With r²SCAN ΔSCF on r²SCAN+rVV10 geometries, we obtain for a surface Zr atom (bonded to 6 O, and to F of the adsorbate; 0.8 Å below the adsorbate-free surface's top heavy atom; one of 2 alike) beside intact adsorbed ClF3 on clean m-ZrO₂(1̄11) (surface coverage 0.75 nm⁻²) (remark: its lab check passed, but had no case like this; its calibration, in a metal, may not carry over; at best metastable, as a reacted form is lower; less sure for a transition metal in a compound) a binding energy Eb of the zirconium 3d5/2 level with respect to the vacuum level of the surface without adsorbates (calibrated to one measured line) of 186.69 eV.
Calculations on a Zr atom (bonded to 4 N) of intact adsorbed Zr(NEtMe)4 on pristine Mo(110) (surface coverage 0.65 nm⁻²) with PBEsol ΔSCF on r²SCAN+rVV10 geometries (remark: its lab check passed, but had no case like this; its calibration, in a metal, may not carry over; less sure for a transition metal in a compound) yield a Zr 3d5/2 binding energy (referenced to the Fermi level, calibrated to one measured line) of 179.85 eV.
With HSE06 ΔSCF on r²SCAN+rVV10 geometries, we obtain for a Zr atom (bonded to 3 N and C, and to 3 N of the surface) of intact adsorbed ZrCp(NMe2)3 on bare (0001) face of beta-Si₃N₄ (surface coverage 0.67 nm⁻²) (remark: its lab check passed, but had no case like this; the surface is metastable, as it has a lower form; partly dissociated, with a bond stretched by over 18%; its calibration, in a metal, may not carry over; less sure, as electrons probably drifted into a level that the hole pulls down; less sure for a transition metal in a compound) a binding energy Eb of the zirconium 3d5/2 level with respect to the vacuum level of the surface without adsorbates (calibrated to one measured line) of 187.20 eV.
With PBEsol ΔSCF on r²SCAN+rVV10 geometries, we obtain for a Zr atom (in C8H26N4Zr; bonded to 4 N, and to 2 O of the surface) of reacted Zr(NMe2)4 (turned into C8H26N4Zr (with H2 from the slab, on O)) on surface-hydroxylated m-HfO₂(001) (7.6 OH_br/nm²) (surface coverage 0.95 nm⁻²) (remark: its lab check passed, but had no case like this; its calibration, in a metal, may not carry over; other products may be lower; less sure for a transition metal in a compound) a binding energy Eb of the zirconium 3d5/2 level with respect to the vacuum level of the surface without adsorbates (calibrated to one measured line) of 186.04 eV.